First-principles data

AlN, Sb atom occupying a N lattice site (SbN), charge +1, spin 1/2, about C3v symmetry, nucleus: N with 4 Al at 1.87 to 1.92 Å, 3.29 Å from the atom with the most spin, mean of 3 alike by DD-PBE0 on HSE06 geometries => isotropic ¹⁴N hfcc 6.22 MHz, dipolar hyperfine coupling T of ¹⁴N (A∥ = A$_{iso}$ + 2T) 1.98 MHz, quadrupolar coupling constant C$_{Q}$ for nitrogen-14 0.44 MHz, N↑ − N↓ in the atom's Voronoi cell 0.039 electrons